Crystal	Symmetry	Case	expt.	Method	Remark	Result
KH	Fm-3m, No. 225	-	refractive index 1.453 (at 589 nm, 298 K)	r2SCAN	-	average electronic part of the relative permittivity 2.573; long-wavelength index of refraction (isotropic average) 1.604; ne − no 0.000
SnNi4Li3O8	P-1, No. 2	-	-	PBE+U	-	magnetization M 0.06 Bohr magnetons per atom
CaPt5	P6/mmm	-	-	PBEsol	-	formation energy from the elements -0.49 eV/atom
HfSiC2	P6_3mc, No. 186	-	-	PBEsol	-	formation energy from the elements -0.06 eV/atom
alpha-quartz SiO2	P3221	-	-	MS2	doubtful: it includes the strain energy of another functional's geometry	energy relative to the Pna21 phase -1.65 meV per atom
Zr3SnGe4	P-43m, No. 215	-	-	PBEsol	-	density ρ 4.991 g/cc; average nearest-neighbor distance 2.639 angstrom; unit-cell parameter a 6.102 angstrom; mean Zr-site bond distance (CN = 4) 2.637 angstrom
BiSbTe3	Cm	-	-	PBE+D3(BJ)	-	cell volume per atom 31.6 Å^3/atom
wurtzite SiC	-	wurtzite starting geometry	SiC (3C, F-43m): formation enthalpy -62.7 kJ/mol (298 K)	PBEsol	-	formation energy from the elements -0.25 eV/atom
PtSnS4	P-3m1, No. 164	-	-	optB88-vdW	-	formation energy from the elements -0.50 eV/atom
TaSbO5	P2/m, No. 10	-	-	r2SCAN	-	effective mass of electrons 0.30 m_0
Au2BrI	Amm2, No. 38	-	-	PBEsol+D3(BJ)	-	density of states at the Fermi energy 0.088 states/eV per atom
Mo2WTaN2	P2_1/m, No. 11	uniaxial strain ε = -3% along [100]	-	rev-vdW-DF2	-	density of states N(E) averaged over approximately EF ± 0.4 eV 0.324 states/eV per atom
TiNbCN	Cm, No. 8	-	-	r2SCAN	-	mean Nb-site bond distance (CN = 6) 2.211 angstrom
Na3AsSe3	P213	-2.4% biaxial strain in the (001) plane	-	PET-MAD-S 1.6 (machine-learned potential)	-	cell volume per atom 24.5 Å^3/atom
CdBaAsF	P4/nmm, No. 129	uniaxial strain ε = +1% along [001]	-	LDA	-	calculated smallest valence-to-conduction band gap at the same k-point 0.883 eV
Cr3BGe	I4/mcm, No. 140	-	-	PBE	-	largest single-site spin moment (m_max) 2.120 μB